Computed values

Calculations on a C atom (in a molecule with no bond to the surface; bonded to 2 H, N and C) of intact adsorbed (3-aminopropyl)triethoxysilane on a-SiO$_{2}$ with CH$_{3}$ bonded to surface Si at 4.1 groups/nm² (coverage = 0.69/nm2) with r2SCAN ΔSCF on r2SCAN+rVV10 geometries (remark: its lab check passed, but had no case like this; one small patch, and a learned potential made the glass) yield a core-level C 1s binding energy (from the vacuum level of the adsorbate-free surface, calibrated to one measured line) of 289.95 eV.